compound & symmetry & system & method & remark & result \\
\hline
Ni$_{3}$PtAl$_{4}$ intermetallic & P4/mmm & - & DFT-r2SCAN & - & density 8.01 g/cm³; energy above competing phases 37 meV/atom; cohesive energy 5.00 eV/atom; states at Fermi level 0.39 per eV per atom \\
HgCdSeS & R3m & - & DFT-r2SCAN & - & lattice thermal conductivity in its best direction at 300 K by the Boltzmann equation in r2SCAN 1.35 W/(m K) \\
(20-21) ordered Hf$_{0.5}$Zr$_{1.5}$N surface & P-3m1 & - & DFT-r2SCAN & - & work function 3.5 eV \\
Mg4VO5 & C2/m & temperature: 300 & r2SCAN+U & without scattering by spins & mean lattice thermal conductivity with one isotope of each element at 300 K by the Boltzmann equation in r2SCAN+U 30.31 W/(m K); lattice thermal conductivity along a at 300 K by the Boltzmann equation in r2SCAN+U 27.57 W/(m K); lattice thermal conductivity along c at 300 K by the Boltzmann equation in r2SCAN+U 25.73 W/(m K) \\
SmPdAl intermetallic & Pnma & - & r2SCAN, from the optical spectrum & - & plasma energy of the free electrons 3.19 eV \\
cobalt aluminum silicide Co$_{3}$Al$_{2}$Si & P-3m1 & - & DFT-r2SCAN & - & largest atomic moment 0.66 μB; magnetisation 0.26 T; size of the spin polarisation at Fermi level 55 %; lead of parallel spins over the best other order 9 meV per magnetic atom \\
iron aluminum silicide Fe$_{4}$Al$_{3}$Si & I4/mmm & - & DFT-r2SCAN & - & formation energy -0.2 eV per atom \\
calcium bismuth fluoride Ca$_{2}$BiF & P2$_{1}$/c & - & DFT-r2SCAN & - & density 4.87 g/cm³; energy above competing phases 14 meV/atom; cohesive energy 4.08 eV/atom \\